Computed values

Task: estimate the DFT (r2SCAN) result for GeSi3 in P-4m2, #115 (-3% (100) biaxial strain).
Answer: V/N 19.8 Å3/atom

Task: estimate the PBE+D3(BJ) result for SnZrSe4 in P-3m1, #164 (-1% (0001) biaxial strain).
Answer: E_strain 2.296 meV atom⁻¹ and mean in-plane stress σ∥ (positive = tensile) -1.369 GPa

Task: estimate the DFT (r2SCAN) result for SnHfSr2O6 in I4/m, #87 (remark: doubtful).
Answer: reciprocal of the direction-averaged inverse hole effective mass 1.992 m_0

Q: What does rev-vdW-DF2 give for aluminium phosphide in P63/mmc, #194?
A: The V/N is 25.1 Å3/atom.